formula	experiment	functional	calculated energy band gap [eV]
alpha-Ta₃Ge	Ta3Ge (A15 (Cr3Si type), Pm-3n): band gap = 0 eV (a metal, no gap)	HSE06	0.00